Computed values

According to r2SCAN, W$_2$N (ditungsten nitride) in No. 194 has a DOS at E$_F$ with SOC of 0.49 per eV per atom and an atomisation energy per atom including spin-orbit effects of 6.90 eV per atom.

According to r2SCAN, Rh$_4$Pt$_3$ in No. 44 has a DOS at E$_F$ with SOC of 1.51 per eV per atom and an atomisation energy per atom including spin-orbit effects of 5.23 eV per atom.

According to r2SCAN, ZnIn6Bi in C2/m has a DOS at E$_F$ with SOC of 0.44 per eV per atom.

At the r2SCAN level, ScHfRuCu in No. 99 shows a DOS at E$_F$ with SOC of 0.54 per eV per atom and an atomisation energy per atom including spin-orbit effects of 5.50 eV per atom.

According to r2SCAN, Ag$_6$AuZn$_2$ in No. 12 has a DOS at E$_F$ with SOC of 0.26 per eV per atom.

According to r2SCAN, Ba$_2$Cu$_3$Au in No. 69 has a DOS at E$_F$ with SOC of 0.39 per eV per atom.

At the r2SCAN level, PdPt2Al2 in P4/mbm shows a DOS at E$_F$ with SOC of 0.26 per eV per atom.

At the r2SCAN level, TiPtCuIn in No. 216 shows a DOS at E$_F$ with SOC of 0.41 per eV per atom.